First-principles data

r2SCAN-D4/SMD//B3LYP-D4 with 12 explicit outer waters gives the conversion of [Sb(OH)3] to [Sb(C2H6O7P2)(OH)(H2O)2] by uptake of one C2H8O7P2 molecule in water (ligand, in any protonation state: 1-hydroxyethane-1,1-diphosphonate) (remark: not checked against measurements, and ωB97M-V/SMD's mean absolute error on binding constants is 1.8 log units) a log10 equilibrium constant (25 °C) of 2.9.

ωB97M-V/C-PCM//B3LYP-D4 with no outer waters gives the aqueous ligand exchange reaction [MoOF5(OH)]²⁻ + HF → [MoOF6]²⁻ + H2O (remark: not checked against measurements, and ωB97M-V/SMD's mean absolute error on binding constants is 8.1 log units) a log10 equilibrium constant (25 °C) of 6.8.

ωB97M-V/SMD//B3LYP-D4 with 12 explicit outer waters gives the aqueous equilibrium [SiO(OH)3]⁻ + C6H6O3 ⇌ [Si(C6H5O3)(OH)4]⁻ (ligand, in any protonation state: maltolate) (remark: not checked against measurements, and ωB97M-V/SMD's mean absolute error on binding constants is 1.8 log units) a log10 equilibrium constant (25 °C) of -2.6 and a standard molar Gibbs energy of reaction at 25 °C of 14.6 kJ mol⁻¹.

LC-ωPBE-D3(BJ)/SMD//B3LYP-D4 with no outer waters predicts that the aqueous equilibrium [Si(C2H4NO2)(OH)5]²⁻ + C2H5NO2 ⇌ [Si(C2H4NO2)2(OH)4]²⁻ + H2O (ligand, in any protonation state: glycinate) (remark: not checked against measurements, and ωB97M-V/SMD's mean absolute error on binding constants is 8.1 log units) has a log10 equilibrium constant (25 °C) of 3.3.

r2SCAN-D4/SMD//B3LYP-D4 with no outer waters and a literature proton hydration energy predicts that the aqueous equilibrium [TiCl(OH)(H2O)4]²⁺ + Cl⁻ + H⁺ ⇌ [TiCl2(H2O)4]²⁺ + H2O (remark: not checked against measurements, and ωB97M-V/SMD's mean absolute error on binding constants is 8.1 log units) has a log10 equilibrium constant (25 °C) of -3.5.

r2SCAN-D4/SMD//B3LYP-D4 with no outer waters gives the aqueous equilibrium [SiO2(OH)2]²⁻ + C4H6O5 ⇌ [Si(C4H3O5)(OH)3]²⁻ + H2O (ligand, in any protonation state: L-malate) (remark: not checked against measurements, and ωB97M-V/SMD's mean absolute error on binding constants is 8.1 log units) a log10 equilibrium constant (25 °C) of 25.5.

PBE0-D3(BJ)/SMD//B3LYP-D4 with 12 explicit outer waters gives the aqueous ligand exchange reaction [SiO2(OH)2]²⁻ + C2H4O3 → [SiO(C2H2O3)(OH)2]²⁻ + H2O (ligand, in any protonation state: glycolate) (remark: not checked against measurements, and ωB97M-V/SMD's mean absolute error on binding constants is 1.8 log units) a log10 equilibrium constant (25 °C) of 6.5.

r2SCAN-D4/SMD//B3LYP-D4 with no outer waters predicts that the aqueous equilibrium [MoO2(OH)2(H2O)] + C6H8O7 ⇌ [MoO2(C6H7O7)(OH)] + 2 H2O (ligand, in any protonation state: citrate) (remark: not checked against measurements, and ωB97M-V/SMD's mean absolute error on binding constants is 8.1 log units) has a log10 equilibrium constant (25 °C) of 4.7.

ωB97M-V/SMD//B3LYP-D4 with 12 explicit outer waters predicts that the substitution step from [CrO3(OH)]⁻ to [CrO3F]⁻ in water (HF consumed, H2O released) (remark: not checked against measurements, and ωB97M-V/SMD's mean absolute error on binding constants is 1.8 log units) has a log10 equilibrium constant (25 °C) of 1.0 and a standard molar Gibbs energy of reaction at 25 °C of -5.7 kJ mol⁻¹.

DLPNO-CCSD(T)/CBS//B3LYP-D4 plus ωB97M-V/SMD solvation with no outer waters predicts that the conversion of [As(OH)3] to [As(H2PO4)(OH)2] in water with uptake of H3PO4 and release of H2O (ligand, in any protonation state: phosphate) (remark: not checked against measurements, and ωB97M-V/SMD's mean absolute error on binding constants is 8.1 log units) has a log10 equilibrium constant (25 °C) of 0.5.

ωB97M-V/C-PCM//B3LYP-D4 with no outer waters gives the aqueous-phase complexation reaction Ti(OH)4(H2O)2 + C6H9NO6 ⇌ Ti(C6H6NO6)(OH)(H2O) + 4 H2O (ligand, in any protonation state: nitrilotriacetate) (remark: not checked against measurements, and ωB97M-V/SMD's mean absolute error on binding constants is 8.1 log units) a log10 equilibrium constant (25 °C) of 21.7.

PBE0-D3(BJ)/SMD//B3LYP-D4 with 12 explicit outer waters predicts that the aqueous equilibrium [SiO(OH)3]⁻ + C2H5NO2 ⇌ [Si(C2H4NO2)(OH)4]⁻ (ligand, in any protonation state: glycinate) (remark: not checked against measurements, and ωB97M-V/SMD's mean absolute error on binding constants is 1.8 log units) has a log10 equilibrium constant (25 °C) of -8.3.

DLPNO-CCSD(T)/CBS//B3LYP-D4 plus ωB97M-V/SMD solvation with no outer waters and a literature proton hydration energy gives the aqueous equilibrium [HfCl(OH)(H2O)6]²⁺ + Cl⁻ + H⁺ ⇌ [HfCl2(H2O)5]²⁺ + 2 H2O (remark: not checked against measurements, and ωB97M-V/SMD's mean absolute error on binding constants is 8.1 log units) a log10 equilibrium constant (25 °C) of 4.0.

ωB97M-V/SMD//B3LYP-D4 with no outer waters gives the conversion of [MoO2(OH)2(H2O)] to [MoO2(C6H5O3)(OH)(H2O)] in water with uptake of C6H6O3 and release of H2O (ligand, in any protonation state: maltolate) (remark: not checked against measurements, and ωB97M-V/SMD's mean absolute error on binding constants is 8.1 log units) a log10 equilibrium constant (25 °C) of 5.7 and a standard molar Gibbs energy of reaction at 25 °C of -32.5 kJ mol⁻¹.

DLPNO-CCSD(T)/CBS//B3LYP-D4 plus ωB97M-V/SMD solvation with no outer waters predicts that the conversion of [BF(OH)2] to [BF2(OH)(H2O)] by uptake of one HF molecule in water (remark: not checked against measurements, and ωB97M-V/SMD's mean absolute error on binding constants is 8.1 log units) has a log10 equilibrium constant (25 °C) of 1.5.

PBE0-D3(BJ)/SMD//B3LYP-D4 with 12 explicit outer waters predicts that the conversion of [WOF(OH)2(H2O)2] to [WOF2(OH)(H2O)2] in water with uptake of HF and release of H2O (remark: not checked against measurements, and ωB97M-V/SMD's mean absolute error on binding constants is 1.8 log units) has a log10 equilibrium constant (25 °C) of 0.3.

ωB97M-V/C-PCM//B3LYP-D4 with no outer waters predicts that the aqueous-phase complexation reaction Ti(OH)4(H2O)2 + C4H7NO4 ⇌ Ti(C4H6NO4)(OH)3(H2O) + 2 H2O (ligand, in any protonation state: L-aspartate) (remark: not checked against measurements, and ωB97M-V/SMD's mean absolute error on binding constants is 8.1 log units) has a log10 equilibrium constant (25 °C) of 8.0.

r2SCAN-D4/SMD//B3LYP-D4 with no outer waters predicts that the aqueous equilibrium [TiO(H2O)5]²⁺ + H3PO4 ⇌ [TiO(H3PO4)(H2O)4]²⁺ + H2O (ligand, in any protonation state: phosphate) (remark: not checked against measurements, and ωB97M-V/SMD's mean absolute error on binding constants is 8.1 log units) has a log10 equilibrium constant (25 °C) of 0.4.

r2SCAN-D4/SMD//B3LYP-D4 with 12 explicit outer waters gives the aqueous ligand exchange reaction [SnF4(OH)2]²⁻ + HF → [SnF5(OH)]²⁻ + H2O (remark: not checked against measurements, and ωB97M-V/SMD's mean absolute error on binding constants is 1.8 log units) a log10 equilibrium constant (25 °C) of 3.8.

DLPNO-CCSD(T)/CBS//B3LYP-D4 plus ωB97M-V/SMD solvation with no outer waters predicts that the conversion of [Sn(HO2)(OH)3(H2O)2] to [Sn(HO2)2(OH)2(H2O)2] in water with uptake of H2O2 and release of H2O (ligand, in any protonation state: peroxide) (remark: not checked against measurements, and ωB97M-V/SMD's mean absolute error on binding constants is 8.1 log units) has a log10 equilibrium constant (25 °C) of -1.9.

r2SCAN-D4/SMD//B3LYP-D4 with 12 explicit outer waters gives [TiO(H2O)5]²⁺ + C4H6O6 ⇌ [TiO(C4H6O6)(H2O)4]²⁺ + H2O in water (ligand, in any protonation state: L-tartrate) (remark: not checked against measurements, and ωB97M-V/SMD's mean absolute error on binding constants is 1.8 log units) a log10 equilibrium constant (25 °C) of 0.8.

ωB97M-V/SMD//B3LYP-D4 with 12 explicit outer waters predicts that the ligand exchange reaction [Hf(OH)6]²⁻ + Cl⁻ + H⁺ → [HfCl(OH)5]²⁻ + H2O in water (remark: not checked against measurements, and ωB97M-V/SMD's mean absolute error on binding constants is 1.8 log units; a structure keeps a stray imaginary mode) has a log10 equilibrium constant (25 °C) of 5.5 and a standard molar Gibbs energy of reaction at 25 °C of -31.6 kJ mol⁻¹.

LC-ωPBE-D3(BJ)/SMD//B3LYP-D4 with no outer waters and a literature proton hydration energy gives the aqueous equilibrium [ZrCl2(OH)2(H2O)2] + Cl⁻ + H⁺ ⇌ [ZrCl3(OH)(H2O)2] + H2O (remark: not checked against measurements, and ωB97M-V/SMD's mean absolute error on binding constants is 8.1 log units) a log10 equilibrium constant (25 °C) of 6.7.

r2SCAN-D4/SMD//B3LYP-D4 with no outer waters and a literature proton hydration energy predicts that the ligand exchange [MoOCl2(H2O)3] + Cl⁻ + H⁺ ⇌ [MoCl3(OH)(H2O)2] + H2O in water (remark: not checked against measurements, and ωB97M-V/SMD's mean absolute error on binding constants is 8.1 log units) has a log10 equilibrium constant (25 °C) of 10.7.

PBE0-D3(BJ)/SMD//B3LYP-D4 with no outer waters gives the conversion of [ReO2(O2)(OH)(H2O)] to [ReO3(HO2)(H2O2)(H2O)] by uptake of one H2O2 molecule in water (ligand, in any protonation state: peroxide) (remark: not checked against measurements, and ωB97M-V/SMD's mean absolute error on binding constants is 8.1 log units) a log10 equilibrium constant (25 °C) of -3.5.

PBE0-D3(BJ)/SMD//B3LYP-D4 with 12 explicit outer waters gives the conversion of [Ge(H3SiO4)(OH)3] to [Ge(H3SiO4)2(OH)2] in water with uptake of H4SiO4 and release of H2O (ligand, in any protonation state: silicate) (remark: not checked against measurements, and ωB97M-V/SMD's mean absolute error on binding constants is 1.8 log units) a log10 equilibrium constant (25 °C) of -2.3.

ωB97M-V/C-PCM//B3LYP-D4 with no outer waters predicts that the complexation reaction [WOF6]²⁻ + HF = [WF7(OH)]²⁻ in water (remark: not checked against measurements, and ωB97M-V/SMD's mean absolute error on binding constants is 8.1 log units) has a log10 equilibrium constant (25 °C) of -16.4.

PBE0-D3(BJ)/SMD//B3LYP-D4 with no outer waters predicts that the conversion of [MoO2(OH)2(H2O)] to [MoO2(C2O4)(H2O)2] in water with uptake of C2H2O4 and release of H2O (ligand, in any protonation state: oxalate) (remark: not checked against measurements, and ωB97M-V/SMD's mean absolute error on binding constants is 8.1 log units) has a log10 equilibrium constant (25 °C) of 0.5.

PBE0-D3(BJ)/SMD//B3LYP-D4 with 12 explicit outer waters predicts that the conversion of [Ge(OH)4] to [GeF(OH)3(H2O)] by uptake of one HF molecule in water (remark: not checked against measurements, and ωB97M-V/SMD's mean absolute error on binding constants is 1.8 log units) has a log10 equilibrium constant (25 °C) of 0.4.

PBE0-D3(BJ)/SMD//B3LYP-D4 with no outer waters gives the substitution step from [B(HO2)(OH)3]⁻ to [B(HO2)2(OH)2]⁻ in water (H2O2 consumed, H2O released) (ligand, in any protonation state: peroxide) (remark: not checked against measurements, and ωB97M-V/SMD's mean absolute error on binding constants is 8.1 log units) a log10 equilibrium constant (25 °C) of 0.8.

PBE0-D3(BJ)/SMD//B3LYP-D4 with 12 explicit outer waters gives the aqueous equilibrium [VO(OH)3] + H3PO4 + H2O ⇌ [VO2(H2PO4)(H2O)3] (ligand, in any protonation state: phosphate) (remark: not checked against measurements, and ωB97M-V/SMD's mean absolute error on binding constants is 1.8 log units) a log10 equilibrium constant (25 °C) of -4.4.

ωB97M-V/SMD//B3LYP-D4 with 12 explicit outer waters plus a DLPNO-CCSD(T) correction found without them predicts that the conversion of [Ge(OH)4] to [Ge(C2H2O3)(OH)2(H2O)] in water with uptake of C2H4O3 and release of H2O (ligand, in any protonation state: glycolate) (remark: not checked against measurements, and ωB97M-V/SMD's mean absolute error on binding constants is 1.8 log units) has a log10 equilibrium constant (25 °C) of 3.2.